Computed values

crystal	space group	system	method	remark	result
NbIr	P4/mmm	Hf substituting for Nb, 1 in 16	r2SCAN+rVV10	-	average DOS within approximately ±0.4 eV of the Fermi level 0.776 states/eV per atom
PtNi2CuAl4	Pmmm	-	r2SCAN+rVV10	-	average DOS within approximately ±0.4 eV of the Fermi level 0.307 states/eV per atom
InBi4Se7	P-3m1	neutral In_i, 36-atom supercell	rVV10	-	average DOS within approximately ±0.4 eV of the Fermi level 0.276 states/eV per atom
CoNiInSb	Pmma	neutral In-on-Sb antisite, 32-atom cell	HSE06	-	average DOS within approximately ±0.4 eV of the Fermi level 0.328 states/eV per atom; spin polarisation in the vicinity of the Fermi level 4.67 %; total spin magnetic moment of the cell 11.11 μ_B; highest spin moment of any atom 1.726 μ_B
ScSe5	Cmcm	Te_Se (3-fold site), substituted fraction x = 1/30	HSE12s	doubtful	average DOS within approximately ±0.4 eV of the Fermi level 0.207 states/eV per atom
Nb2PtSi2	C2/m	-	r2SCAN	doubtful: the average over energy may be far from the value at the Fermi level itself, and can even change the other way	average DOS within approximately ±0.4 eV of the Fermi level 0.366 states/eV per atom
AgAl5	P3m1	Ge_Al (site 6 of 10), substituted fraction x = 1/40	LAK	-	average DOS within approximately ±0.4 eV of the Fermi level 0.342 states/eV per atom
Zr2Ti2CrN5	I4/mmm	neutral V_Zr, 50-atom supercell	HLE17	doubtful	average DOS within approximately ±0.4 eV of the Fermi level 0.354 states/eV per atom; spin polarisation in the vicinity of the Fermi level 14.28 %; total spin magnetic moment of the cell 16.92 μ_B; highest spin moment of any atom 3.468 μ_B
TaIrSi	Pnma	Pb substituting for Ta, 1 in 8	vdW-DF3-opt2	-	average DOS within approximately ±0.4 eV of the Fermi level 0.410 states/eV per atom
Ca3Ni2Zn2Sb4	P-3m1	neutral V_Ni, 33-atom supercell	HSE06	-	average DOS within approximately ±0.4 eV of the Fermi level 0.137 states/eV per atom; spin polarisation in the vicinity of the Fermi level -11.07 %; total spin magnetic moment of the cell 3.988 μ_B; highest spin moment of any atom 0.901 μ_B
Pd6Ag5Bi	Cmmm	-	v2-sregTM	-	average DOS within approximately ±0.4 eV of the Fermi level 0.332 states/eV per atom
CaLaIr	Pnma	-	HSEsol	-	average DOS within approximately ±0.4 eV of the Fermi level 0.420 states/eV per atom
Sc4Ru7Ge6	Im-3m	Ir_Ru (6-fold site), substituted fraction x = 1/14	r2SCAN+rVV10	-	average DOS within approximately ±0.4 eV of the Fermi level 0.669 states/eV per atom
AlGaB4	Immm	-	r2SCAN	-	average DOS within approximately ±0.4 eV of the Fermi level 0.126 states/eV per atom; AlB2–GaB2 mixing energy (P6/mmm endmembers as reference) 18.46 meV/atom
Sr4PtAg	P4/mmm	Cd_Ag, substituted fraction x = 1/4	LDA	-	average DOS within approximately ±0.4 eV of the Fermi level 0.592 states/eV per atom
HfTi4C5	C2/m	neutral C vacancy (next to 2 Hf and 4 Ti), 30-atom cell	r2SCAN+SOC	-	average DOS within approximately ±0.4 eV of the Fermi level 0.179 states/eV per atom
Zr6PtPd	Pm-3	neutral Zr_Pt, 32-atom supercell	HISS	-	average DOS within approximately ±0.4 eV of the Fermi level 0.876 states/eV per atom
CuAl2-type AgIn2	-	Be_In, substituted fraction x = 1/16	r2SCAN+SOC	-	average DOS within approximately ±0.4 eV of the Fermi level 0.351 states/eV per atom
L12 TiAl3	-	Hg_Al, substituted fraction x = 1/24	TM	-	average DOS within approximately ±0.4 eV of the Fermi level 0.537 states/eV per atom
CoO2	-	2D slab	r2SCAN	-	average DOS within approximately ±0.4 eV of the Fermi level 0.618 states/eV per atom; spin polarisation in the vicinity of the Fermi level -93.13 %; highest spin moment of any atom 0.712 μ_B
TaMo4S6Se4	Cm	-	HISS	-	average DOS within approximately ±0.4 eV of the Fermi level 0.156 states/eV per atom
RhCuAl2	Fm-3m	neutral Cu_Al, 32-atom supercell	HSE06	-	average DOS within approximately ±0.4 eV of the Fermi level 0.297 states/eV per atom
V6Ge2P	P31m	neutral vanadium-on-Ge antisite, 27-atom supercell	r2SCAN	-	average DOS within approximately ±0.4 eV of the Fermi level 0.724 states/eV per atom
Ta2Co	I4/mcm	Sn_Co, substituted fraction x = 1/8	rMS-RPBEl	-	average DOS within approximately ±0.4 eV of the Fermi level 0.921 states/eV per atom